formula; functional; result
H–Si(O)–NH–Si(O)–F dimers at −1% strain; DFT-PBE; "strain and crowding energy E_strain+crowding 1.58 eV per dimer; ionization potential (IP) 4.73 eV"
surface of H2N–Si–Si(O)–OCH3 dimers at a strain of −0.5%; DFT-PBE; "strain and crowding energy E_strain+crowding 0.94 eV per dimer; ionization potential (IP) 3.72 eV"
Br–Si–NH–Si–F surface dimer (ε = +2%); DFT-PBE; "strain and crowding energy E_strain+crowding 0.13 eV per dimer; ionization potential (IP) 5.08 eV"
Si–O–Si(NH) dimer capped with fluorine on the left and NH2 on the right; DFT-PBE; strain and crowding energy E_strain+crowding 0.56 eV per dimer
H–Si(NH)–O–Si(O)–OH dimers at +0.5% strain; DFT-PBE; "strain and crowding energy E_strain+crowding 1.36 eV per dimer; ionization potential (IP) 4.16 eV"
surface of HO–Si–Si(O)–SH dimers at a strain of +0.5%; DFT-PBE; "strain and crowding energy E_strain+crowding 0.87 eV per dimer; ionization potential (IP) 4.83 eV"
surface of H3C–Si–Si(O)–CH3 dimers at a strain of −0.5%; DFT-PBE; "strain and crowding energy E_strain+crowding 1.20 eV per dimer; ionization potential (IP) 3.90 eV"
F–Si–O–Si(NH)(O)–NH2 surface dimer (ε = −1%); DFT-PBE; "strain and crowding energy E_strain+crowding 0.83 eV per dimer; ionization potential (IP) 4.05 eV"
O-bridged dimer F–Si(CH2)–O–Si(O)–CH3 at an applied strain of +2%; DFT-PBE; "strain and crowding energy E_strain+crowding 1.52 eV per dimer; ionization potential (IP) 4.81 eV"
F–Si–O–Si(CH2)(O)–F dimers at +2% strain; DFT-PBE; "strain and crowding energy E_strain+crowding 1.04 eV per dimer; ionization potential (IP) 5.70 eV"
O-bridged dimer H3C–Si–O–Si(NH)–SH (strain ε = −1%); DFT-PBE; strain and crowding energy E_strain+crowding 1.22 eV per dimer
F–Si(O)–O–Si–H surface dimer; DFT-PBE; strain and crowding energy E_strain+crowding 0.60 eV per dimer